| crystal | symmetry | case | functional | remark | result |
|---|---|---|---|---|---|
| Ba1 Cu1 Ga2 | Cmcm | - | DFT (PBEsol) | - | DOS near EF (about ±0.2 eV) 0.470 states/eV per atom; Voigt–Reuss–Hill shear modulus 27.21 GPa; Hill Young's modulus EH 69.68 GPa; Poisson's ratio (Hill) 0.281; longitudinal sound velocity vl (polycrystalline) 3.731 km s⁻¹; S-wave velocity of the polycrystalline material 2.061 km s⁻¹ |
| Ca2 In1 Ir1 O6 | C2/m | - | DFT (PBEsol) | - | DOS near EF (about ±0.2 eV) 0.492 states/eV per atom; max. atomic spin moment ms 1.049 Bohr magnetons |
| AlYAu2 | Fm-3m | - | AM05 | - | DOS near EF (about ±0.2 eV) 0.417 states/eV per atom; mean carrier speed at the Fermi energy 8.008 10⁵ m/s |
| Ca1 Ge4 Mg2 Sr1 Zn2 | C222 | under uniaxial strain of +1% in the [001] direction | DFT (PBEsol) | doubtful | DOS near EF (about ±0.2 eV) 0.340 states/eV per atom |
| Hf1 Pb1 Sc1 | P4/nmm | - | WC | - | DOS near EF (about ±0.2 eV) 0.647 states/eV per atom |
| CsCl-type PdCu | - | - | DFT (PBEsol) | - | DOS near EF (about ±0.2 eV) 0.997 states/eV per atom; mean carrier speed at the Fermi energy 3.067 10⁵ m/s; Voigt–Reuss–Hill shear modulus 53.93 GPa; Hill Young's modulus EH 147.8 GPa; elastic stiffness constant C11 213.6 GPa; elastic stiffness constant C12 176.8 GPa |
| AlB₂ (aluminium diboride) | P6/mmm | constrained to the MgB₂ lattice | HSE06 hybrid DFT | - | DOS near EF (about ±0.2 eV) 0.123 states/eV per atom |
| Nb1 W5 | C2/m | - | r2SCAN meta-GGA | - | DOS near EF (about ±0.2 eV) 0.375 states/eV per atom; Voigt–Reuss–Hill shear modulus 139.0 GPa; Hill Young's modulus EH 360.0 GPa; Poisson's ratio (Hill) 0.295; longitudinal sound velocity vl (polycrystalline) 5.257 km s⁻¹; S-wave velocity of the polycrystalline material 2.835 km s⁻¹ |
| Ge4 In1 La4 Sn1 | P4/m | - | SCAN | doubtful | DOS near EF (about ±0.2 eV) 0.467 states/eV per atom |
| Ag6 Al1 Mg1 | P4/mmm | - | r2SCAN meta-GGA | - | DOS near EF (about ±0.2 eV) 0.279 states/eV per atom |
| Sr2FeMoO6 | P4/mmm | - | TASK | - | DOS near EF (about ±0.2 eV) 0.271 states/eV per atom; spin polarization near EF 12.42 %; max. atomic spin moment ms 4.163 Bohr magnetons |
| Hf1 Se6 Sn1 Ta1 | Cm | at a pressure of 4.5 GPa | r²SCAN-L | - | DOS near EF (about ±0.2 eV) 0.230 states/eV per atom |